First-principles data

Formula, Symmetry, Method, Result
orthorhombic Pr₂SiO₄Te, -, r²SCAN, Fröhlich coupling constant α for electrons 2.56; stabilisation energy of the electron polaron 95 meV; electron effective mass including polaronic renormalisation 1.6 mₑ; Frohlich coupling strength for holes 3.46; polaron binding energy Ep (holes) 132 meV; averaged LO-phonon energy ELO 35 meV
BiZn₂ScO₆, R3, r²SCAN, constant-volume specific heat capacity at 298 K 0.414 J g⁻¹ K⁻¹
Ce₂N₂Se, P3̄m1, HSE06, high-frequency dielectric constant 9.64; index of refraction 3.10; optical anisotropy Δn 0.067; reflectivity below the band gap 0.263; optical polarizability 16.5 Å³ per formula unit
BaAg₂SiSe₂S₂, C2, r2SCAN + SOC, intrinsic carrier density at 600 K 5e+14 cm⁻³; intrinsic carrier density at 900 K 3.2e+16 cm⁻³